Calculated properties

compound & symmetry & functional & effective density of valence states at 300 K [per cm³] & distance to the next valence band of its spin [eV] & distance to the valence top of the other spin [eV] \\
\hline
CeHS & P6$_{3}$/mmc, #194 & r²SCAN & 4.2e+20 & 0.06 & 2.24 \\
Fr$_{2}$AgCmCl$_{6}$ & Fm-3m, #225 & r²SCAN+rVV10 & 2.5e+20 & 0.00 & 0.25 \\